DFT results

| Crystal | Symmetry | Theory | Young's modulus (Y) [GPa] |
|---|---|---|---|
| NaF2 | P-1, triclinic | r2SCAN+rVV10 | 34 |